{"compound": "ScTiP2", "space_group": "R-3m", "system": "P = 5 GPa", "method": "r²SCAN+D3(BJ)", "calculated bandgap energy [eV]": 0.00}